DFT results

In2SiS2Se (space group P-1), sheet, 1 layer | HISS | ionization energy: 5.62 eV
CsLiPbSe2, (001) thin film, about 10 Å thick (on the ordered crystal's own axes), with Rb for the outermost Cs | DFT-r2SCAN | ionization energy: 4.21 eV